{"compound": "In₃Se₂S₂", "space_group": "C2/m", "method": "HSE06", "remark": "without LO-TO splitting", "highest Γ-point phonon frequency [cm⁻¹]": 233}
{"compound": "BaSrCdTeO₆", "space_group": "Cm", "method": "SevenNet-0 (machine-learned potential)", "volume per atom [Å³/atom]": 14.8}
{"compound": "Mo3Pb", "space_group": "Pm-3n", "method": "HSE06", "remark": "doubtful: it includes the strain energy of another functional's geometry", "E_form [eV/atom]": 0.43}
{"compound": "Zr₂In₂N", "space_group": "R3̄m", "method": "PET-MAD-S 1.6 (machine-learned potential)", "E_form [eV/atom]": -1.00}